Simulation summary

compound & case & functional & remark & result \\
\hline
Si3Ge (P-4m2) with Pb on 2.08% of the Si sites (7.5×10²⁰ cm⁻³) & ordered alloy, periodic array of neutral dopants, site beside 2 Si and 2 Ge, at the undoped r2SCAN lattice, site symmetry mm2, no spin-orbit coupling & r²SCAN & not checked against measurements; another form is close in energy, and other methods may prefer it & impurity scattering potential for electrons (rms matrix element times cell volume) at q = 0.57 Å⁻¹ and 0.21 eV from the conduction band edge 44 eV Å³ \\
R3m InGaZnO4 with S substituted for 1.56% of the O atoms (7.7×10²⁰ cm⁻³) & Ga and Zn in different layers, q = 0 dopant with periodic images, nearest neighbors 1 Ga and 3 Zn, r2SCAN lattice of the undoped host, site point group 3m, no SOC & LAK on r2SCAN geometries & not checked against measurements; another form is close in energy, and other methods may prefer it & impurity scattering potential for electrons (rms matrix element times cell volume) at q = 0.60 Å⁻¹ and 1.09 eV from the conduction band edge 21 eV Å³ \\
rutile GeO2 (P42/mnm) with Si on 2.08% of the Ge sites (7.5×10²⁰ cm⁻³) & periodic array of neutral dopants, at the undoped r2SCAN lattice, no spin-orbit coupling & r²SCAN & not checked against measurements & impurity scattering potential for electrons (rms matrix element times cell volume) at q = 0.62 Å⁻¹ and 1.07 eV from the conduction band edge 41 eV Å³ \\
Si3Ge (P-4m2) doped to a level of 3.8×10²⁰/cm³ by replacing 1.04% of its Si with P & ordered alloy, neutral-dopant supercell, site adjacent to 4 Si atoms, cell held at the pristine r2SCAN lattice, -42m point symmetry at the site, spin-orbit coupling omitted & LAK on r2SCAN geometries & not checked against measurements; another form is close in energy, and other methods may prefer it & impurity scattering potential for electrons (rms matrix element times cell volume) at q = 0.57 Å⁻¹ and 0.21 eV from the conduction band edge 22 eV Å³ \\
c-SrTiO3:Ce (Pm-3m) with Ce_Ti on 6.25% of Ti sites, 1.0×10²¹ cm⁻³ & regularly spaced neutral dopants, constrained to the pristine r2SCAN cell, no SO coupling & HSE06 on r2SCAN geometries & not checked against measurements; forms that distort the whole host were lower & impurity scattering potential for electrons (rms matrix element times cell volume) at q = 0.80 Å⁻¹ and 0.09 eV from the conduction band edge 120 eV Å³ \\
N-site-doped GaN (P63mc, [Sb]/([Sb]+[N]) = 2.78%, N_Sb = 1.2×10²¹ cm⁻³) & regularly spaced neutral dopants, constrained to the pristine r2SCAN cell, no SO coupling & HSE06 on r2SCAN geometries & not checked against measurements & impurity scattering potential for electrons (rms matrix element times cell volume) at q = 0.61 Å⁻¹ and 1.21 eV from the conduction band edge 70 eV Å³ \\
N-site-doped GaN (P63mc, [As]/([As]+[N]) = 6.25%, N_As = 2.7×10²¹ cm⁻³) & regularly spaced neutral dopants, constrained to the pristine r2SCAN cell, no SO coupling & LAK on r2SCAN geometries & not checked against measurements & impurity scattering potential for electrons (rms matrix element times cell volume) at q = 0.61 Å⁻¹ and 1.21 eV from the conduction band edge 55 eV Å³ \\
ZnSe (F-43m) at a substitutional I doping level of 6.9×10²⁰ cm⁻³ (Se-site dopant fraction x = 3.12%) & regularly spaced neutral dopants, constrained to the pristine r2SCAN cell, no SO coupling & TASK on r2SCAN geometries & not checked against measurements & impurity scattering potential for electrons (rms matrix element times cell volume) at q = 0.55 Å⁻¹ and 1.38 eV from the conduction band edge 28 eV Å³ \\